Calculated properties

| compound | space group | system | theory | remark | work function [eV] |
|---|---|---|---|---|---|
| (110)-oriented PdCo₄Sc₅ surface | P4/mmm, tetragonal | 6.5 Å slab | EV93 | - | 3.44 |
| (101̄1)-oriented Ag₆Pt₇ surface | R3̄m, rhombohedral | 13.5 Å slab | r2SCAN | - | 4.74 |
| (100)-oriented Ni₂RuW surface | I4̄m2, tetragonal | 3.7 Å slab | PBEsol | - | 4.97 |
| (101̄0)-oriented InPtCe surface | P6̄2m, hexagonal | 6.5 Å slab | PBEsol | - | 2.93 |
| Ag5Cu4 | P-3m1 | (10-11) surface, 9.5 Å film | GAM | - | 4.08 |
| (100)-oriented RhCuLaGe₂ surface | I4̄m2, tetragonal | 6.3 Å slab | HSE03 | - | 3.67 |
| (110)-oriented CuMnZr₂ surface | P4/mmm, tetragonal | 4.5 Å slab | r2SCAN | - | 3.84 |
| TaTiSi2 | R-3m | (11-20) surface, 3.6 Å film | PBEsol | - | 4.42 |
| (100)-oriented Cu₂NiTi surface | P4/nmm, tetragonal | 9.2 Å slab | LDA | - | 4.36 |
| (110)-oriented Zn₄Rh₅Si surface | P4/mmm, tetragonal | 6.2 Å slab | PBEsol | - | 4.97 |
| ThC | - | (001) film, about 8 Å thick, with Zr for the outermost Th | PBEsol | - | 4.16 |
| (112̄0)-oriented Sn₂AuSb surface | R3̄m, rhombohedral | 8.4 Å slab | HSE06 | - | 4.43 |
| (101)-oriented Mo₅Ta₄Ti surface | P4/mmm, tetragonal | 9.4 Å slab | optPBE-vdW | - | 4.11 |
| (100)-oriented ScLa₂Te₂S₂ surface | I4/mmm, tetragonal | 4.8 Å slab | r2SCAN+D3(BJ)-ATM | - | 3.31 |
| TiNbNi | Ima2 | (010) surface, 6.1 Å film | PBEsol | - | 3.65 |
| (100)-oriented Co₂ZrAs₂ surface | P4/nmm, tetragonal | 7.9 Å slab | r2SCAN | doubtful | 4.39 |
| (100)-oriented AlZn surface | P4/nmm, tetragonal | 7.0 Å slab | HISS | - | 3.90 |
| Mg7In2 | P-31m | (10-10) surface, 9.5 Å film | r2SCAN | - | 3.66 |
| (101̄0)-oriented Nb₂ScB₆ surface | P6/mmm, hexagonal | 18.6 Å slab | HSE06 | - | 5.02 |
| (110)-oriented AlCu₂Ag surface | P4mm, tetragonal | 8.7 Å slab | r2SCAN | - | 4.70 |
| (100)-oriented Ga₂In₂Mg₇ surface | C2/m, monoclinic | 10.3 Å slab | PBEsol | - | 3.72 |
| (100)-oriented ZnAu₅Sr surface | I4̄m2, tetragonal | 10.7 Å slab | PBEsol | - | 4.58 |
| (110)-oriented AgAu₃Sc₂ surface | P4mm, tetragonal | 9.9 Å slab | r2SCAN+SOC | - | 4.18 |
| TiPd4Ni3Ge4 | P-42m | (001) surface, 19.2 Å film | PBEsol | - | 4.67 |